Calculated properties

DFT-PBEsol gives tetragonal intermetallic HfTiNb3Tc (P4mm, No. 99) a heat of formation of -0.1 eV atom⁻¹. DFT-r2SCAN gives monoclinic ScAc4Y5La2O18 (P2_1/c, No. 14) a heat of formation of -3.8 eV atom⁻¹. DFT-r2SCAN gives hexagonal zirconium aluminum boride (Zr5Al2B8) (P-6m2, No. 187) a heat of formation of -0.9 eV atom⁻¹. r²SCAN+rVV10 gives rhombohedral La2TeI2 (R-3m, No. 166) a heat of formation of -1.7 eV atom⁻¹. DFT-r2SCAN gives B2 NiMn (Pm-3m, No. 221) a heat of formation of -0.3 eV atom⁻¹. DFT-r2SCAN gives Cu7AuAl16 (Fm-3m) a heat of formation of -0.2 eV atom⁻¹. DFT-r2SCAN predicts that trigonal Al2SrGeO6 (P312, No. 149) has a heat of formation of -2.9 eV atom⁻¹. In experiments on CdSnP2 (I-42d), the formation enthalpy is -89.8 kJ/mol. DFT-r2SCAN gives chalcopyrite CdSnP2 (I-42d) a heat of formation of -0.2 eV atom⁻¹. DFT-r2SCAN predicts that La2Al3Th2Si3O5 (R-3m) has a heat of formation of -2.3 eV atom⁻¹. r²SCAN+rVV10 gives tetragonal TiSr2GeO6 (P4/mmm, No. 123) a heat of formation of -3.0 eV atom⁻¹. r²SCAN+U predicts that MgNb2O4 (Pnnm) has a heat of formation of -2.8 eV atom⁻¹. DFT-r2SCAN predicts that monoclinic ZnCd2Mg4Li14Si7Te28 (Cm, No. 8) has a heat of formation of -0.7 eV atom⁻¹.